Simulation summary

compound; symmetry; case; theory; remark; result
Rh atom occupying an Hf site in amorphous Hf₄₁Si₁₁N₄₈; -; averaged over sites; r2SCAN; "not checked against measurements; a learned potential made the glass"; substitution energy relative to bulk Rh and bulk Hf 2.36 eV
Ti-substituted Pca2₁ ZrO₂, 12.5% of cation sites; -; fully relaxed Zr₂₈Ti₄O₆₄ supercell, one special quasi-random structure; r2SCAN+rVV10; -; "average Born effective charge of Ti 5.35 e; average Born effective charge of Zr 5.42 e; average Born effective charge of O -2.70 e"
a free-standing (100) film of 6 cation layers cut from polar orthorhombic (Pca21) Hf0.5Zr0.5O2; -; polar axis c, Hf and Zr in alternate planes, in-plane lattice relaxed, with areas as cut, bare, faces named by its polarization as cut; PBEsol on r2SCAN+rVV10 geometries; "not checked against measurements; the film left that phase as it relaxed, and what it became depends on the search"; "surface excess energy per unit area relative to the parent crystal, averaged over both sides 1.104 J/m2; energy with respect to the bulk monoclinic (P21/c) phase 348.2 meV per cation; vacuum level difference between the polar faces (positive minus negative) -0.01 eV"
non-crystalline In-Ga oxide of metal composition In:Ga = 1:2; -; O atom (neighbours Ga at 2.03 Å (which has 5 O), In at 2.08 Å (5 O), In at 2.11 Å (6 O), Ga at 2.12 Å (6 O)), no defects, quench #2; r2SCAN; "not checked against measurements; a learned potential made the glass"; initial-state oxygen 1s core-electron binding energy minus its mean value in the film without defects -0.45 eV
interstitial N in a stack of amorphous SiO2 between Ru(0001) electrodes with 1.1 more O per nm²; -; 1.0 Å from the electrode's outer plane at interface 1, 10.5×10¹³ per cm²; PBEsol; "one site in one model; only its sign was checked against measurements"; ΔΦB,n (> 0 when the effective work function increases) 0.04 eV
the reaction SiCl2F* → SiCl2* + F* on Si-terminated TaSi2(10-12); -; -; RPBE//rev-vdW-DF2; the saddle has no imaginary mode on a rigid slab; Ea from the adsorbed reactant 0.24 eV
dissociation of adsorbed CH₂C into adsorbed CHC and H on Mo(321); -; -; rev-vdW-DF2; not checked against measurements; reaction energy for separately adsorbed reactants and products -0.71 eV
amorphous SiO2 with 4.1 OH per nm²; -; "reaction MoF6 → MoF5* + F* at a full inhibitor layer of bis(dimethylamino)dimethylsilane (bound by SiMe2(NMe2)2 + H* → SiC4H12N* + C2H7N; 2.1 per nm²), 1.45 nm² cell, gas at 10 Pa"; transition-state theory on rev-vdW-DF2//r2SCAN+rVV10; "not checked against measurements; one patch of a glass that a learned potential made; the slab has a lower form; with estimated vibrations"; log10 of the rate constant from the adsorbed state in s⁻¹ at 400 °C -3.6
wurtzite BeO; P6₃mc; Sb-on-Be substitution, defects of charge +1, no scattering by free electrons or holes, mean over crystal directions; PBEsol (partly with r2SCAN force constants) + T-matrix and Boltzmann transport; "the same calculation in r2SCAN missed its lab check on dopants that give free carriers; the defect's scattering is probably a little low"; "defect concentration nd that lowers κL by 10% at 300 K 3.4e+18 cm^-3; defect concentration nd that lowers κL by 50% at 300 K 4.1e+19 cm^-3"
2×1-reconstructed clean Si(001); -; "reaction PH3(g) → PH2* + H* (dissociative adsorption; PH2 goes to the Si atom and H to the As atom) at the two atoms of one dimer (bare Si and bare As), surface cell area 2.36 nm²"; RPBE//r2SCAN+rVV10; "r2SCAN+rVV10 missed its lab check on barriers; a higher saddle may lie on the way"; "apparent barrier referenced to separated reactants 0.49 eV; reverse barrier height Eb,rev 1.09 eV"
A15 Mo3Al; Pm-3n; r2SCAN structure; r2SCAN with spin–orbit coupling; -; "areal ballistic conductance for transport normal to the (001) plane 0.561 ×10¹⁵ S/m²; areal ballistic conductance for transport normal to the (110) plane 0.491 ×10¹⁵ S/m²; areal ballistic conductance for transport normal to the (111) plane 0.502 ×10¹⁵ S/m²"
reaction Ga(CH₃)₃(g) + SiH₂Cl₂(g) → Ga(SiHCl₂)(CH₃)₂(g) + CH₄(g); -; -; ωB97M-V//ωB97X-D3(BJ); not checked against measurements; ΔH‡ (298 K, singlet path, vs. separated reactants) 142.2 kJ mol⁻¹
plasma-free ALD of iridium on (111)-oriented iridium using ethylcyclopentadienyl iridium dicarbonyl and then HCOOH; -; doses: 10 Pa for 2 s then 100 Pa for 10 s, with 5 s purges; a mean-field microkinetic model on r2SCAN+rVV10//rev-vdW-DF2 (worse than guessing on published processes); "this model missed its lab check; the precursor already loosens a ligand as it lands; the model has no sink for the precursor's carbon, so any that stays limits growth; no growth of Ir, with solid C favoured; that may be false, as this functional puts deposition too far uphill"; "net Ir loading per cycle at T = 200 °C 0.00 atoms/nm²; net Ir loading per cycle at T = 300 °C 0.094 atoms/nm²"
V_N defect in the interface region of Al₂O₃ on GaN(0001); -; 3.5-Å depth in GaN relative to interface 2, (0001̄) (N-polar) GaN face adjoining Al₂O₃, bonded to 4 Ga atoms; HSE06; "one site in one model; this method missed its lab check"; "U_eff (q = +1) 2.49 eV; U_eff (q = 0) -0.02 eV"
Ga₂O₃ with an amorphous structure; -; Ga atom (bonded to 4 O at 1.81 to 1.87 Å) (the lower in coupling of 2 such), no defects, quench #1; r2SCAN; "such values missed their lab check; a learned potential made the glass"; "⁷¹Ga NMR quadrupolar coupling parameter C_Q -17.0 MHz; asymmetry parameter η of the electric field gradient tensor 0.36"
pristine platinum (111) surface; -; one impact of a neutral 14.3 eV Xe atom, polar angle of incidence 45°, impact parameters of 0.44 Å and 1.89 Å with respect to two first-layer Pt atoms, surface temperature 0 K, depth counted downward from the top host atom; r2SCAN molecular dynamics; one trajectory, not a mean; kinetic energy of the target slab 276.3 fs into the simulation 1.87 eV
dissociation of adsorbed Rh(CH₂CHCH₂)₃ into adsorbed Rh(CH₂CHCH₂)₂(CH₂CHCH) and H on Rh(111); -; -; optB88-vdW//rev-vdW-DF2; this method puts whole depositions too far uphill; reaction energy for separately adsorbed reactants and products -2.21 eV
reaction ZnCl₂(g) + SiH₂Cl₂(g) → Zn(SiHCl₂)Cl(g) + HCl(g); -; -; transition-state theory with Eckart tunneling on ωB97M-V//ωB97X-D3(BJ); not checked against measurements; "base-10 logarithm of the limiting high-pressure rate constant k∞ in cm³ molecule⁻¹ s⁻¹ at 100 °C -37.5; base-10 logarithm of the limiting high-pressure rate constant k∞ in cm³ molecule⁻¹ s⁻¹ at 200 °C -32.4; base-10 logarithm of the limiting high-pressure rate constant k∞ in cm³ molecule⁻¹ s⁻¹ at 300 °C -29.0; base-10 logarithm of the limiting high-pressure rate constant k∞ in cm³ molecule⁻¹ s⁻¹ at 400 °C -26.5"
rock-salt GaN co-doped with 16.7 at.% Zn and 16.7 at.% Ti (cation basis); -; fully relaxed Ga₃₂Zn₈Ti₈N₄₈ supercell, one special quasi-random structure; LDA; the same calculation in r2SCAN+rVV10 missed its lab check; total energy difference with respect to the wurtzite phase 555.9 meV per formula unit
diamond-cubic Ge; Fd3̄m; substitutional Cu impurity; DD-RSH-CAM; "a further charge may be stable; a charge may not be stable; this method missed its lab check"; minimum stable charge q_min -2 e
CCN surface species on an Al₃Ta(110) slab with aluminum termination; -; -; rev-vdW-DF2; -; "total net Bader charge summed over the adsorbate atoms -2.26 e; ΔWF on adsorption, 1.4 nm² per adsorbate 0.38 eV; wavenumber of the stiffest harmonic adsorbate mode 1871 1/cm"
non-crystalline In-Zn oxide of metal composition In:Zn = 1:3; -; "O atom (bonded to 4 Zn; 3.86 Å from the defect) at an O vacancy (charge +2; the missing O was bonded to 2 In and 2 Zn; nearest metals In at 1.6 Å, Zn at 2.8 Å, In at 2.8 Å, Zn at 3.2 Å and Zn at 3.2 Å)"; HSE06 on r2SCAN geometries; "such values missed their lab check; a learned potential made the glass; includes a lasting rearrangement of the glass"; ¹⁷O QCC (C_Q) -1.49 MHz
OCHNCH(O)CO* on Cu(111); -; -; RPBE//rev-vdW-DF2; "the same calculation in rev-vdW-DF2 missed its lab check; some starts fell apart, so it may be short-lived"; formation energy w.r.t. H₂O(g) + CH₄(g) + NH₃(g) + H₂(g) 8.06 eV
the reaction Ta(NH3)Cp(CO)* → TaCp(CO)* + NH3* on N-terminated ε-TaN(10-11); -; -; rev-vdW-DF2; "this method missed its lab check; the barrier may be far too high, as the path may not begin at the reactant's lowest pose"; Ea from the adsorbed reactant 0.57 eV
β-Si₃N₄; -; Mn-on-Si substitution, charge +1, spin 1, about Cs symmetry, nucleus: N with 1 Mn at 1.74 Å and 2 Si at 1.78 Å, 1.74 Å from the atom with the most spin; DD-PBE0 on HSE06 geometries; -; "isotropic ¹⁴N hfcc -6.56 MHz; nitrogen-14 anisotropic hyperfine parameter (A∥ − a)/2 1.79 MHz; e²Qq/h (¹⁴N) 1.05 MHz; spin density integrated over the atom's Voronoi cell -0.120 electrons"
the aqueous cleavage of the Si-N bond of Si(OH)3-NH2 (a cluster model of silicon nitride) by OH⁻ with N(CH3)4⁺; -; 3 further explicit waters, etchant at 1 mol/L, its parts already together, an alternative to the lowest path found, associative path; PBE0-D3(BJ)/SMD//B3LYP-D4; "this method missed its lab check; ωB97M-V's Si-N barriers are far below those from measured etch rates"; ΔG‡ at 25 °C (maximum rise in G from the reactants or any prior minimum) 62.3 kJ mol⁻¹
amorphous In-Ga-Zn oxide (In:Ga:Zn = 2:2:1); -; O atom (bonded to 2 In, 1 Ga and 1 Zn at 2.05 to 2.24 Å), defect-free, quenched sample 2; HSE06 on r2SCAN geometries; "such values missed their lab check; a learned potential made the glass"; ¹⁷O QCC (C_Q) -3.44 MHz
a-In–Ga–Zn–O with cation ratio In:Ga:Zn = 4:1:1; -; "O atom (bonded to 3 In and 1 Zn; 3.70 Å from the defect) at an O vacancy holding one H (charge -1; as H on metal; the missing O was bonded to 3 In and 1 Zn; nearest metals Zn at 1.6 Å, In at 2.1 Å, In at 2.2 Å, In at 3.6 Å and In at 3.7 Å)"; HSE06 on r2SCAN geometries; "such values missed their lab check; a learned potential made the glass; it may ionize in a larger cell; metals trap two of the electrons, and in HSE06 such forms are almost never as stable as charge +1; includes a lasting rearrangement of the glass"; ¹⁷O QCC (C_Q) -3.34 MHz
gaseous TiCl3(StBu); -; name: (tert-butanethiolato)trichlorotitanium; ωB97X-D3(BJ); -; maximum Cl-Ti-S angle 111 deg
isolated neutral As–Lu atom pair; -; lowest electronic state found, unrestricted calculation; scalar-relativistic r2SCAN; -; "⟨S²⟩(R = 1.4 Å) 0.00; ⟨S²⟩(R = 1.5 Å) 0.35; ⟨S²⟩(R = 1.6 Å) 0.48; ⟨S²⟩(R = 1.8 Å) 0.09; ⟨S²⟩(R = 2 Å) 0.00; ⟨S²⟩(R = 2.2 Å) 0.00"
Si₂N₂O; Cmc2₁; C-on-N substitution, charge state +1, C1 symmetry; HSE06 at r2SCAN's lattice; -; interatomic distance d_C–Si from the defect C, averaged over 3 adjacent Si atoms 1.859 Å
the gas-phase protolysis Co(acac)2 + HCOOH → Co(HCOO)(acac) + Hacac; -; Hacac: acetylacetone (enol), acac: acetylacetonate; ωB97X-D3(BJ); -; "ΔS_rxn at 298 K and 1 bar 19.8 J/(mol K); ΔZPE of reaction 0.3 kJ mol⁻¹"